Calculations on La on Hf's site next to Sc on Hf's site in HfZrO4 [Pc] (polar orthorhombic phase, Hf and Zr in alternate (001) planes, charge -1, spin 1/2, about C1 symmetry, nucleus: Sc with 7 O at 2.06 to 2.31 Å, part of the defect, 2.1 Å from the atom with the most spin) with DD-PBE0 on HSE06 geometries (remark: transition-metal guests' couplings missed their lab check; this charge is never the stable one) yield an isotropic ⁴⁵Sc hyperfine coupling a of -17.2 MHz and an axial ⁴⁵Sc hyperfine coupling b (A∥ = a + 2b) of 1.07 MHz. With DD-PBE0 on HSE06 geometries, we obtain for an O monovacancy adjacent to Sc incorporated on the Hf sublattice (V<sub>O</sub>–Sc<sub>Hf</sub>) in m-hafnium oxide (charge 0, spin 1/2, on the O site with 3 Hf at a mean 2.08 Å, about C1 symmetry, nucleus: Sc with 6 O at 2.05 to 2.23 Å, part of the defect, 4.1 Å from the atom with the most spin) (remark: transition-metal guests' couplings missed their lab check) an isotropic ⁴⁵Sc hyperfine coupling a of 51.8 MHz and an axial ⁴⁵Sc hyperfine coupling b (A∥ = a + 2b) of 8.92 MHz. With DD-PBE0 on HSE06 geometries, we obtain for Sc incorporated on the Si sublattice (Sc<sub>Si</sub>) in 4H-silicon carbide (4H polytype, charge 0, spin 1/2, on the quasi-cubic site of Si, about Cs symmetry, nucleus: Sc with 4 C at 2.10 to 2.16 Å, part of the defect, 2.16 Å from the atom with the most spin) (remark: transition-metal guests' couplings missed their lab check) an isotropic ⁴⁵Sc hyperfine coupling a of -3.04 MHz and an axial ⁴⁵Sc hyperfine coupling b (A∥ = a + 2b) of 29.3 MHz. Calculations on Sc incorporated on the Zr sublattice adjacent to Ge incorporated on the Zr sublattice (Sc<sub>Zr</sub>–Ge<sub>Zr</sub>) in monoclinic zirconia [P2<sub>1</sub>/c] (charge 0, spin 1/2, about C1 symmetry, nucleus: Sc with 6 O at 2.05 to 2.28 Å, part of the defect, 2.85 Å from the atom with the most spin) with PBEsol on HSE06 geometries (remark: transition-metal guests' couplings missed their lab check; a lower, rearranged state exists) yield an isotropic ⁴⁵Sc hyperfine coupling a of 1.37 MHz and an axial ⁴⁵Sc hyperfine coupling b (A∥ = a + 2b) of 1.52 MHz. With r2SCAN on HSE06 geometries, we obtain for Hf on Al's site next to Sc on Al's site in wurtzite AlN [P63mc] (charge 0, spin 1/2, about C1 symmetry, nucleus: Sc with 4 N at 2.05 to 2.11 Å, part of the defect and with the most spin) (remark: transition-metal guests' couplings missed their lab check; the orbital term is left out, and may be large) an isotropic ⁴⁵Sc hyperfine coupling a of 46.3 MHz and an axial ⁴⁵Sc hyperfine coupling b (A∥ = a + 2b) of 31.1 MHz. With HSE06, we obtain for Sc incorporated on the Mg sublattice adjacent to Li incorporated on the Mg sublattice (Sc<sub>Mg</sub>–Li<sub>Mg</sub>) in magnesium oxide (charge +1, spin 1/2, about Cs symmetry, nucleus: Sc with 6 O at 2.06 to 2.13 Å, part of the defect, 3.6 Å from the atom with the most spin) (remark: transition-metal guests' couplings missed their lab check; HSE06, which gave the structure, may spread the hole too far) an isotropic ⁴⁵Sc hyperfine coupling a of -0.71 MHz and an axial ⁴⁵Sc hyperfine coupling b (A∥ = a + 2b) of 0.30 MHz.